Computed values

formula, symmetry, system, functional, result
YSc2N3, Immm, "C substituting for N (site 2 of 2), 16.7% C", WC, computed gap between filled and empty levels 0.000 eV
InGaPSb, P3m1, "Si substituting for P, under -2.4% of biaxial strain in the (0001) plane (on the ordered crystal's own axes), 25% Si", revPBE, computed gap between filled and empty levels 0.000 eV
InGa3Se3S, P3m1, "neutral S vacancy, 32-atom cell", PBE0, computed gap between filled and empty levels 1.164 eV
MgZn₂O₃, Cmc2₁, "Ni atom occupying a Zn lattice site (site 2 of 2), substituted fraction x = 1/8", HSE, computed gap between filled and empty levels 2.576 eV; net spin moment of the cell 2 μB; largest spin moment on one atom 1.682 μB